{"formula": "Mn2VGe", "sg": "P4/mmm", "xc": "r²SCAN", "relative change in magnetic moment per unit volumetric strain, (dM/M)/(dV/V)": 1.04, "bulk modulus of elasticity [GPa]": 92.9}
{"formula": "SrCeV2O8", "sg": "I-4m2", "xc": "r2SCAN shifted to the HSE06 gap", "refractive index n (λ → ∞)": 2.14, "high-frequency relative permittivity": 4.56, "index of refraction at 589 nm": 2.26, "birefringence in the long-wavelength limit": 0.202, "birefringence at 589 nm": 0.229, "ν_d": 9.5}
{"formula": "ScZrIr6", "sg": "P4/mmm", "xc": "r²SCAN", "heat of formation [eV atom⁻¹]": -0.72}
{"formula": "CaRh12B6", "sg": "R-3m", "xc": "r²SCAN", "width of the energy range where the principal components of Re ε differ in sign [eV]": 0.00, "mean ε2 over 800–2500 nm (interband only, no Drude term)": 45}
{"formula": "CsMnF4", "sg": "P4/n, No. 85", "xc": "r2SCAN+U shifted to the HSE06 gap", "n_o(589 nm)": 1.64, "refractive index at 589 nm for light polarized along c": 1.61}
{"formula": "Rb3Bi3NpS8", "sg": "R-3m, No. 166", "xc": "r2SCAN+rVV10", "hole effective mass m_h* in the (001) plane [m0]": 1.2, "c-axis hole effective mass [m0]": 7.9}
{"formula": "K2(N3)I", "sg": "P4/mbm, No. 127", "xc": "r²SCAN", "I quadrupolar coupling magnitude [MHz]": 39.6, "highest nuclear quadrupole resonance frequency of iodine [MHz]": 11.0}
{"formula": "TlSrMoF6", "sg": "P-31c, No. 163", "xc": "HSE", "calculated minimum vertical gap between the valence and conduction bands [eV]": 4.09}